Computed values

| crystal | case | method | remark | stable charge state at the a-InGaZnO₄ VBM [e] | equilibrium defect charge in the n-type limit, EF = EC of amorphous InGaZnO₄ [e] |
|---|---|---|---|---|---|
| near-interface N_O in an a-Al₂O₃/a-InGaZnO₄ stack | 1.4 Å deep in the a-Al₂O₃ layer measured from interface 2, bonded to 3 Al | TASK | one site in one model; shallow levels aren't counted; includes a wider rearrangement of the stack; a more oxidized form may be more stable; a charge that is stable in HSE06 wasn't tried in r2SCAN | 5 | -1 |